Simulation summary

When orthorhombic Ca2Co2RhIr2B4 (Fmmm, #69) is calculated with DFT-r2SCAN, the interband part of Im ε(ω) at a photon energy of 3 eV is 10 and the interband part of Im ε(ω) at a photon energy of 5 eV is 8.5.
When tetragonal V2CrMn (P4/mmm, #123) is calculated with DFT-r2SCAN, the interband part of Im ε(ω) at a photon energy of 0.5 eV is 42, the interband part of Im ε(ω) at a photon energy of 0.75 eV is 36, the interband part of Im ε(ω) at a photon energy of 1 eV is 33, the interband part of Im ε(ω) at a photon energy of 1.25 eV is 19, the interband part of Im ε(ω) at a photon energy of 1.5 eV is 19 and the interband part of Im ε(ω) at a photon energy of 2 eV is 22.
We ran DFT-r2SCAN on hexagonal LaCuPb (P63/mmc, #194) and found that its interband part of Im ε(ω) at a photon energy of 3 eV is 11 and its interband part of Im ε(ω) at a photon energy of 5 eV is 9.2.
We ran DFT-r2SCAN on trigonal Pt2In3 (P-3m1, #164) and found that its interband part of Im ε(ω) at a photon energy of 3 eV is 16 and its interband part of Im ε(ω) at a photon energy of 5 eV is 6.7.
When orthorhombic ordered Ba0.5Ca0.5Si2 (Pbam, #55) is calculated with DFT-r2SCAN, the interband part of Im ε(ω) at a photon energy of 0.5 eV is 75, the interband part of Im ε(ω) at a photon energy of 0.75 eV is 62, the interband part of Im ε(ω) at a photon energy of 1 eV is 44, the interband part of Im ε(ω) at a photon energy of 1.25 eV is 24, the interband part of Im ε(ω) at a photon energy of 1.5 eV is 14 and the interband part of Im ε(ω) at a photon energy of 2 eV is 11.
We ran DFT-r2SCAN on trigonal ScMgPd2Al2 (P-3m1, #164) and found that its interband part of Im ε(ω) at a photon energy of 0.5 eV is 75, its interband part of Im ε(ω) at a photon energy of 0.75 eV is 31, its interband part of Im ε(ω) at a photon energy of 1 eV is 19, its interband part of Im ε(ω) at a photon energy of 1.25 eV is 17, its interband part of Im ε(ω) at a photon energy of 1.5 eV is 19 and its interband part of Im ε(ω) at a photon energy of 2 eV is 9.1.
When rhombohedral LaMgZn17 (R3m, #160) is calculated with DFT-r2SCAN, the interband part of Im ε(ω) at a photon energy of 3 eV is 13 and the interband part of Im ε(ω) at a photon energy of 5 eV is 4.1.
We ran DFT-r2SCAN on tetragonal YRhIrB2 (I-4m2, #119) and found that its interband part of Im ε(ω) at a photon energy of 3 eV is 12 and its interband part of Im ε(ω) at a photon energy of 5 eV is 7.5.
When La2MgCo (C2/m) is calculated with DFT-r2SCAN, the interband part of Im ε(ω) at a photon energy of 0.5 eV is 84, the interband part of Im ε(ω) at a photon energy of 0.75 eV is 49, the interband part of Im ε(ω) at a photon energy of 1 eV is 36, the interband part of Im ε(ω) at a photon energy of 1.25 eV is 28, the interband part of Im ε(ω) at a photon energy of 1.5 eV is 23 and the interband part of Im ε(ω) at a photon energy of 2 eV is 17.
When hexagonal LiNi6Si6 (P6/mmm, #191) is calculated with DFT-r2SCAN, the interband part of Im ε(ω) at a photon energy of 3 eV is 13 and the interband part of Im ε(ω) at a photon energy of 5 eV is 13.
We ran DFT-r2SCAN on NbCrB2 (Amm2) and found that its interband part of Im ε(ω) at a photon energy of 3 eV is 17 and its interband part of Im ε(ω) at a photon energy of 5 eV is 14.
We ran DFT-r2SCAN on Li7Sn3 (P21/m) and found that its interband part of Im ε(ω) at a photon energy of 3 eV is 19 and its interband part of Im ε(ω) at a photon energy of 5 eV is 5.2.
When Y2Pd3GaSn4 (P-4m2) is calculated with DFT-r2SCAN, the interband part of Im ε(ω) at a photon energy of 0.5 eV is 45, the interband part of Im ε(ω) at a photon energy of 0.75 eV is 34, the interband part of Im ε(ω) at a photon energy of 1 eV is 25, the interband part of Im ε(ω) at a photon energy of 1.25 eV is 22, the interband part of Im ε(ω) at a photon energy of 1.5 eV is 24 and the interband part of Im ε(ω) at a photon energy of 2 eV is 23.
We ran DFT-r2SCAN on orthorhombic Cu8GaGe2 (Immm, #71) and found that its interband part of Im ε(ω) at a photon energy of 3 eV is 12 and its interband part of Im ε(ω) at a photon energy of 5 eV is 7.2.
When hexagonal Zr6Sn2Si (P-62m, #189) is calculated with DFT-r2SCAN, the interband part of Im ε(ω) at a photon energy of 0.5 eV is 37, the interband part of Im ε(ω) at a photon energy of 0.75 eV is 31, the interband part of Im ε(ω) at a photon energy of 1 eV is 33, the interband part of Im ε(ω) at a photon energy of 1.25 eV is 33, the interband part of Im ε(ω) at a photon energy of 1.5 eV is 30 and the interband part of Im ε(ω) at a photon energy of 2 eV is 17.
We ran r2SCAN+rVV10 on monoclinic Cu2ZrTe3 (P21/m, #11) and found that its interband part of Im ε(ω) at a photon energy of 3 eV is 13 and its interband part of Im ε(ω) at a photon energy of 5 eV is 8.7.
When orthorhombic Mo3RhB3 (Cmcm, #63) is calculated with DFT-r2SCAN, the interband part of Im ε(ω) at a photon energy of 3 eV is 18 and the interband part of Im ε(ω) at a photon energy of 5 eV is 12.
We ran DFT-r2SCAN on tetragonal Pt3Ga (I4/mcm, #140) and found that its interband part of Im ε(ω) at a photon energy of 0.5 eV is 38, its interband part of Im ε(ω) at a photon energy of 0.75 eV is 77, its interband part of Im ε(ω) at a photon energy of 1 eV is 32, its interband part of Im ε(ω) at a photon energy of 1.25 eV is 23, its interband part of Im ε(ω) at a photon energy of 1.5 eV is 25 and its interband part of Im ε(ω) at a photon energy of 2 eV is 36.
We ran DFT-r2SCAN on hexagonal Y3IrAl3SnGe (P-6, #174) and found that its interband part of Im ε(ω) at a photon energy of 0.5 eV is 13, its interband part of Im ε(ω) at a photon energy of 0.75 eV is 6.0, its interband part of Im ε(ω) at a photon energy of 1 eV is 9.1, its interband part of Im ε(ω) at a photon energy of 1.25 eV is 14, its interband part of Im ε(ω) at a photon energy of 1.5 eV is 17 and its interband part of Im ε(ω) at a photon energy of 2 eV is 18.
When hexagonal VMoN2 (P63/mmc, #194) is calculated with DFT-r2SCAN, the interband part of Im ε(ω) at a photon energy of 3 eV is 14 and the interband part of Im ε(ω) at a photon energy of 5 eV is 10.
We ran DFT-r2SCAN on tetragonal LaAlSi (I-4m2, #119) and found that its interband part of Im ε(ω) at a photon energy of 3 eV is 14 and its interband part of Im ε(ω) at a photon energy of 5 eV is 9.7.
We ran DFT-r2SCAN on hexagonal Sc2ZrS3 (P63/mmc, #194) and found that its interband part of Im ε(ω) at a photon energy of 3 eV is 3.3 and its interband part of Im ε(ω) at a photon energy of 5 eV is 4.9.
We ran DFT-r2SCAN on tetragonal ScTaIr6 (P4/mmm, #123) and found that its interband part of Im ε(ω) at a photon energy of 3 eV is 25 and its interband part of Im ε(ω) at a photon energy of 5 eV is 12.
We ran DFT-r2SCAN on tetragonal V3MoMn2 (P4/mmm, #123) and found that its interband part of Im ε(ω) at a photon energy of 0.5 eV is 75, its interband part of Im ε(ω) at a photon energy of 0.75 eV is 42, its interband part of Im ε(ω) at a photon energy of 1 eV is 39, its interband part of Im ε(ω) at a photon energy of 1.25 eV is 44, its interband part of Im ε(ω) at a photon energy of 1.5 eV is 39 and its interband part of Im ε(ω) at a photon energy of 2 eV is 29.